[r²SCAN+rVV10//rev-vdW-DF2] N(CH3)2* on Mo(110) (remark: the same calculation in rev-vdW-DF2 missed its lab check): formation energy (against CH4(g), NH3(g) and H2(g)) = 0.66 eV